[PBE+D3] GeO8Sn3 [Immm], Cl(O) (site 3 of 3), 1 out of 16 (remark: doubtful: it includes the strain energy of another functional's geometry): substitutional energy = 3.21 eV
[DFT (PBEsol)] Ga4PSb3 [P-43m], Se(Sb), 16.7% Se doping: density of electronic states g(E) within roughly 0.4 eV on either side of the Fermi level = 0.172 states/eV per atom